Computed values

Q: What does DFT (PBE) give for stishovite (SiO2) [P42/mnm]?
A: The relative energy E_rel (reference: P1 structure) is 160.5 meV atom⁻¹.